r2SCAN predicts that hexagonal Sc3IrAl3Si2 (P-62m, no. 189) has a real permittivity ε′ at 633 nm of 13 and an imaginary part of the dielectric function at 633 nm of 21.

r2SCAN predicts that rhombohedral Mg4NiCu2 (R-3m, no. 166) has a width of the photon-energy range with hyperbolic dispersion of 0.00 eV and a mean interband ε″ (800–2500 nm) of 38.

r2SCAN+U gives rhombohedral Mn2Sn(PO4)3 (R-3c, no. 167) a volume per atom of 12 Å3/atom.

r2SCAN predicts that cubic ScV2Al20 (Fd-3m, no. 227) has a mean Sc Bader volume of 12.3 Å3, a mean V Bader volume of 15.3 Å3 and a mean Al Bader volume of 16.2 Å3.